Simulation summary

crystal, case, method, Mg 3s contribution to the orbital occupied by the extra electron at the optimized anion geometry [%], Cl 3p contribution to the orbital occupied by the extra electron at the optimized anion geometry [%], proportion of the additional electron's orbital in the relaxed negative ion not described by the free atoms' occupied shells [%], excess-electron orbital RMS radius (optimised anion) [Å]
gaseous MgCpCl, name: chloro(cyclopentadienyl)magnesium, ωB97M-V//ωB97X-D3(BJ), 66, 6, 22, 2.5